{"formula": "hydroxylated rutile SnO2(110), with 4.7 terminal OH and 4.7 bridging OH per nm², after adsorbing 4.7 HCl per nm²", "case": "reaction HCl(g) → HCl(surface, split or whole), 1.29 nm² cell", "xc": "RPBE//r2SCAN+rVV10", "remark": "not checked against measurements; sensitive to the slab's thickness", "mean ΔE_rxn from zero up to this coverage [eV]": -0.60, "average ΔE of reaction over the coverage range from 3.1 per nm² to the present coverage [eV]": -0.55}
{"formula": "silanol-terminated SiO₂ (α-cristobalite, (101) face) with 4.9 single ≡Si–OH sites per nm²", "case": "Si atom (in C4H12NSi; bonded to 2 H and N, and to O of the surface) of the adsorbed product of the step O-H* + SiH2(NEt2)2 → O-SiH2(NEt2)* + HNEt2, coverage 0.61 per nm²", "xc": "r2SCAN ΔSCF on r2SCAN+rVV10 geometries", "remark": "not checked against measurements; the product may have lower forms", "core-level Si 2p3/2 binding-energy shift (relative to Si bonded to 2 H and 2 N in gaseous SiH2(NEt2)2) [eV]": 1.31, "initial-state part of the Si 2p3/2 shift (relative to Si bonded to 2 H and 2 N in gaseous SiH2(NEt2)2) [eV]": 1.64, "final-state (screening) part of the Si 2p3/2 shift (relative to Si bonded to 2 H and 2 N in gaseous SiH2(NEt2)2) [eV]": -0.33}
{"formula": "isolated neutral Nb–Tc atom pair", "case": "lowest electronic state found, relative to the separate atoms", "xc": "scalar-relativistic ωB97M-V", "remark": "not checked against measurements", "interaction potential at an internuclear distance of 0.7 Å [eV]": 858.5, "interaction potential at an internuclear distance of 0.8 Å [eV]": 513.1, "interaction potential at an internuclear distance of 0.9 Å [eV]": 300.9, "interaction potential at an internuclear distance of 1 Å [eV]": 175.8, "interaction potential at an internuclear distance of 1.1 Å [eV]": 102.4, "interaction potential at an internuclear distance of 1.2 Å [eV]": 58.54}
{"formula": "In-Ga-Zn oxide (amorphous, 1:1:2 metal atomic ratio)", "case": "O atom (bonded to 1 In, 1 Ga and 1 Zn; 3.31 Å from the defect) at interstitial H (charge +1; as a hydroxyl; nearest metals Ga at 2.4 Å, Zn at 2.5 Å, Ga at 3.2 Å, In at 3.3 Å and In at 3.6 Å)", "xc": "DFT (r2SCAN)", "remark": "such values missed their lab check; a learned potential made the glass", "¹⁷O NMR quadrupolar coupling parameter C_Q [MHz]": 4.42, "quadrupolar asymmetry parameter ηQ": 0.48}
{"formula": "low-density amorphous InGaZnO₄ (5.24 g/cm³)", "case": "Zn atom (bonded to 4 O; 2.41 Å from the defect) at interstitial H (charge -1; as a hydroxyl; nearest metals Zn at 2.4 Å, Zn at 2.4 Å, Ga at 2.6 Å, In at 2.9 Å and In at 3.5 Å)", "xc": "DFT (r2SCAN)", "remark": "not checked against measurements; a learned potential made the glass; it may ionize in a larger cell; metals trap two of the electrons, and in HSE06 such forms are almost never as stable as charge +1; without the cell's charged background, about 0.2 eV higher per unit of positive charge; with the core hole its sign may differ", "initial-state Zn 1s core-level shift (CLS) from the mean Zn binding energy in the defect-free film [eV]": 0.10, "Zn 1s BE shift (initial state only, same atom, defective minus pristine) [eV]": 0.04}
{"formula": "reaction Ru(CH2CHCH2)2(cod)* → Ru(cyclo[CCH2CH2CHCHCH2CH2CH])(CH2CHCH2)2* + H* on Ru(0001)", "case": "cod: 1,5-cyclooctadiene", "xc": "rev-vdW-DF2", "remark": "this method puts whole depositions too far uphill", "reaction energy at infinite separation of the adsorbed species [eV]": -2.40}
{"formula": "third transition state in the aqueous oxidation of the In-P bond of In(OH)2(H2O)-PH2 (a cluster model of InP) by H2O2 with H3O⁺", "case": "3 further explicit waters, etchant at 1 mol/L, its parts already together, multistep oxidation; at this point: In-O forms", "xc": "ωB97M-V/SMD//B3LYP-D4", "Wiberg bond order between the central In and the leaving P": 0.60, "central In atomic charge (IAO) [e]": 1.42, "leaving P atom charge (IAO) [e]": 0.78, "In-O WBO (bond being formed)": 0.10}
{"formula": "In-Ga-Zn oxide (amorphous, 2:1:1 metal atomic ratio)", "case": "In atom (with a share of the trapped electrons; neighbours O at 2.14, 2.19, 2.22, 2.29 and 2.53 Å; nearest metal Zn at 2.85 Å; 1.84 Å from the defect) at an O vacancy (charge 0; the missing O was bonded to 3 In and 1 Zn; nearest metals In at 1.8 Å, In at 2.0 Å, Zn at 2.1 Å, In at 2.6 Å and Ga at 3.3 Å)", "xc": "LAK ΔSCF on r2SCAN geometries", "remark": "not checked against measurements; a learned potential made the glass", "ΔBE(In 3d) relative to the In mean in the defect-free film [eV]": -0.57}
{"formula": "gaseous NbO(OH)2", "case": "name: dihydroxooxoniobium", "xc": "ωB97X-D3(BJ)", "ZPE [eV]": 0.781, "lowest harmonic frequency [cm⁻¹]": 70, "highest harmonic vibrational frequency [cm⁻¹]": 3954}
{"formula": "gas-phase reaction GaCl2(NHEt) → GaCl2(NH2) + C2H4", "xc": "PBE0-D3(BJ)", "magnitude of the imaginary frequency at the transition state [cm⁻¹]": 931, "d(C-H) of the breaking bond in the transition state [Å]": 1.774, "d(N-C) of the breaking bond in the transition state [Å]": 1.553, "TS N-H bond distance (bond being made) [Å]": 1.131}
{"formula": "gas-phase reaction e + SiOClBr → SiOCl + Br⁺ + 2e", "xc": "B2GP-PLYP-D3(BJ)//ωB97X-D3(BJ)", "remark": "not checked against measurements", "thermochemical threshold at 0 K [eV]": 15.24}
{"formula": "step from cyclo[CCCH₂CHCHCHCH₂CH]* and O* (initial state) to cyclo[CCCH₂CHCHCCH₂CH]* and OH* (final state) on the Rh(211) facet", "xc": "harmonic transition-state theory on optB88-vdW//rev-vdW-DF2", "remark": "the same calculation in rev-vdW-DF2 missed its lab check on barriers", "base-10 logarithm of the per-site forward rate constant in s⁻¹ at 200 °C and unit coverages": -7.6, "base-10 logarithm of the per-site forward rate constant in s⁻¹ at 300 °C and unit coverages": -4.0, "base-10 logarithm of the per-site forward rate constant in s⁻¹ at 400 °C and unit coverages": -1.5, "log10 of the backward rate constant in site⁻¹ s⁻¹ at 300 °C and unit coverages": -1.8}
{"formula": "extra molybdenum atom in a borosilicate glass with four B to 15 Si atoms", "case": "mean over cells' lowest sites", "xc": "DFT (r2SCAN)", "remark": "not checked against measurements; the glass is a bond-switching model", "(+2/+1) defect level above the top of the valence band [eV]": 1.92, "(+1/0) defect level above the top of the valence band [eV]": 3.86}
{"formula": "bare TiN(100)", "case": "bis(cyclopentadienyl)ruthenium adsorbed on a full inhibitor layer of butanethiol (bound by BuSH → C4H9S* + ½ H2; 5.6 per nm²), less one molecule per cell,, 1.78 nm² cell, gas at 10 Pa", "xc": "transition-state theory on r2SCAN+rVV10", "remark": "not checked against measurements; the reference layer relaxed to a lower form; with estimated vibrations", "log10 of the equilibrium fractional coverage by the intact molecule at 250 °C, ignoring reactions": -8.0}
{"formula": "α-aluminum oxide", "sg": "R-3c, no. 167", "case": "complex formed by a Hf dopant on an Al site and a H interstitial (Hf_Al–Hᵢ), charge -2, C1 symmetry, atom: the defect's H, with 1 Al and 1 Hf as neighbours", "xc": "DFT (r2SCAN)", "Einstein frequency along the stiffest axis (all other atoms fixed) [cm⁻¹]": 1837, "second-highest vibrational wavenumber from the single-atom partial Hessian (all other atoms frozen) [cm⁻¹]": 1739, "ν̃_E (softest axis, all other atoms fixed) [cm⁻¹]": 1077}
{"formula": "the gas-phase ion-pair formation e⁻ + Sn(SiCl3)Cl3 → Sn(SiCl3)Cl2⁺ + Cl⁻ + e⁻", "xc": "ωB97M-V//ωB97X-D3(BJ)", "remark": "not checked against measurements", "thermochemical threshold at 0 K [eV]": 7.82}
{"formula": "W(CH₂)* ⟶ W* + CH₂* dissociation on the Si-terminated (112) facet of WSi₂ (tetragonal phase)", "xc": "harmonic transition-state theory on optB88-vdW//rev-vdW-DF2", "remark": "the same calculation in rev-vdW-DF2 missed its lab check on barriers", "lg(k_fwd/s⁻¹) at 200 °C": -1.2, "lg(k_fwd/s⁻¹) at 300 °C": 1.3, "lg(k_fwd/s⁻¹) at 400 °C": 3.0}
{"formula": "gas-phase oxidative addition IrCp(CO) + HCl → IrHCpCl(CO)", "xc": "PBE0-D3(BJ)//ωB97X-D3(BJ)", "remark": "the same calculation in ωB97M-V missed its lab check on transition metals' reaction enthalpies; strong spin-orbit coupling is left out", "enthalpy of reaction at 298 K [kJ mol⁻¹]": -232.3}
{"formula": "monoclinic P21/c phase of HfO₂ with 6.25 cat.% Si and an uncompensated O-vacancy site fraction of 3.12%", "case": "stress-free, one quasi-random Hf30Si2O62 cell", "xc": "r2SCAN+rVV10", "remark": "not checked against measurements", "VRH bulk modulus [GPa]": 209, "shear modulus G (VRH) [GPa]": 94}
{"formula": "the reaction SiH2* → SiH* + H* on Mo/Si-terminated tetragonal MoSi2(110)", "xc": "rev-vdW-DF2", "remark": "not checked against measurements", "reaction energy at infinite separation of the adsorbed species [eV]": 0.09}
{"formula": "In-Ga-Zn oxide (amorphous, 10:1:1 metal atomic ratio)", "case": "O atom (bonded to 4 In; 3.53 Å from the defect) at an O vacancy (charge 0; the missing O was bonded to 3 In; nearest metals In at 1.7 Å, In at 2.1 Å, In at 2.1 Å, In at 3.1 Å and In at 3.6 Å)", "xc": "DFT (r2SCAN)", "remark": "not checked against measurements; a learned potential made the glass; with the core hole its sign may differ", "initial-state O 1s core-level shift (CLS) from the mean O binding energy in the defect-free film [eV]": -0.25, "O 1s BE shift (initial state only, same atom, defective minus pristine) [eV]": -0.03}
{"formula": "gold (Au)", "sg": "Fm-3m, no. 225", "case": "Pt solute–vacancy exchange jump into a neighboring Au site, 2.92 Å jump with fractional vector 0, 0.5, 0.5", "xc": "LAK + a wind-force scattering model", "remark": "the same calculation in r2SCAN missed its lab check", "wind effective charge–resistivity product K for current along the hop direction (negative if the atom is pushed with the electrons) [μΩ cm]": -151}
{"formula": "Si(100)-(2×1) with two H per dimer, one on each dimer atom", "case": "reaction Si-H* + HfI4 → Si-HfI3* + HI, 1.18 nm² cell", "xc": "r2SCAN+rVV10", "bond distance of the new Hf-Si bond in the final state [Å]": 2.65}
{"formula": "pseudomorphic Cu on Ir(111)", "xc": "DFT-PBEsol", "remark": "the same calculation in r2SCAN+rVV10 missed its lab check on wetting", "differential formation energy per atom of monolayer 1, unstrained bulk metal reference (wetting if negative) [eV]": -0.17, "formation energy per atom of monolayer 2 relative to the unstrained bulk metal [eV]": 0.01, "formation energy per atom of monolayer 3 relative to the unstrained bulk metal [eV]": 0.07, "Δγ = (EML/sub − E_sub − N E_bulk)/A [J m-2]": -0.44, "Eb(1 ML) = (E_slab + N E_atom − EML/slab)/N [eV]": 4.25, "burial energy per atom of the first monolayer, below the substrate's top layer [eV]": 0.37}
{"formula": "dititanium nitride (Ti₂N)", "sg": "P4₂/mnm, no. 136", "case": "H interstitial (Hᵢ), most stable site, H next to 4 Ti, H taken from H2 gas", "xc": "RPBE on rescaled r2SCAN geometries", "remark": "not checked against measurements", "solution energy without ZPE correction [eV]": -0.28, "ΔE_sol (with r2SCAN ZPE correction) [eV]": -0.21}
{"formula": "displacement of 2 H₂O from aqueous [Cu(C₃H₂O₄)(H₂O)₃] by C₃H₂O₄²⁻ to form [Cu(C₃H₂O₄)₂(H₂O)]²⁻", "case": "ligand, in any protonation state: malonate", "xc": "r2SCAN-D4/SMD//B3LYP-D4 with 12 explicit outer waters", "remark": "the same calculation in ωB97M-V/SMD missed its lab check; the method's mean absolute error on like measurements is 1.9 log units", "log10 of the stability constant at 25 °C": 1.3}
{"formula": "amorphous In-Zn oxide (In:Zn = 1:5)", "case": "O atom (neighbours Zn at 2.01 Å (which has 4 O), Zn at 2.02 Å (4 O), In at 2.07 Å (4 O), Zn at 2.13 Å (5 O); 2.55 Å from the defect) at an O vacancy (charge 0; the missing O was bonded to 3 In and 2 Zn; nearest metals In at 1.5 Å, Zn at 2.2 Å, Zn at 2.3 Å, In at 2.6 Å and In at 2.6 Å)", "xc": "r2SCAN ΔSCF", "remark": "not checked against measurements; a learned potential made the glass", "ΔBE(O 1s) relative to the O mean in the defect-free film [eV]": 0.32}
{"formula": "tin-doped GaAs (F-43m) with a dopant concentration of 6.9×10²⁰ atoms/cm³ (3.12% of the gallium replaced)", "case": "periodic array of neutral dopants, at the undoped r2SCAN lattice", "xc": "DFT (r2SCAN)", "remark": "not checked against measurements", "SOC-induced change in EF − E_CBM (undoped host, rigid-band approximation, same electron concentration) [eV]": -0.001}
{"formula": "gaseous MoO2(OiPr)⁻", "case": "singlet, anion of: isopropoxodioxomolybdenum", "xc": "B2GP-PLYP-D3(BJ)//ωB97X-D3(BJ)", "Eel(S = 1) − Eel(S = 0) [eV]": 0.36}
{"formula": "wet-etch step in which aqueous H₃O⁺ breaks the Si-Cl bond of SiH₂(SiH₃)-Cl (a model cluster for silicon previously etched with a halogen) by acid hydrolysis", "case": "3 further explicit waters, etchant at 1 mol/L, associative path", "xc": "PBE0-D3(BJ)/SMD//B3LYP-D4", "remark": "this method missed its lab check; probably too high, as the hydronium must stay beside the bond", "Gibbs free energy of the reactant complex relative to the separated reactants at 25 °C [kJ mol⁻¹]": 35.3, "free energy of the adduct intermediate relative to the isolated reactants at 25 °C [kJ mol⁻¹]": 52.6, "G(TS2) − G(separated reactants) for Si–Cl bond breaking with H transfer at 25 °C [kJ mol⁻¹]": 64.8, "G(product complex) − G(separated reactants) at 25 °C [kJ mol⁻¹]": 51.4}
{"formula": "platinum (Pt)", "sg": "Fm-3m, no. 225", "case": "free-standing [100] nanowire (d = 0.63 nm), 8 atoms per repeat", "xc": "DFT-PBEsol", "average bond length change upon relaxation from the ideal cut [%]": -3.5, "max. NW cross-sectional width (nucleus to nucleus) [Å]": 5.1}
{"formula": "first transition state in the aqueous cleavage of the Si-O bond of Si(CH(CH3)2)(OH)2-OSiH3 (a cluster model of a low-k film or a silane's monolayer) by water", "case": "3 further explicit waters, in pure water, associative path; at this point: Si-O forms and 2 H transfers", "xc": "ωB97M-V/SMD//B3LYP-D4", "Wiberg bond order between the central Si and the leaving O": 0.55, "central Si atomic charge (IAO) [e]": 1.74, "leaving O atom charge (IAO) [e]": -1.04, "Si-O WBO (bond being formed)": 0.48}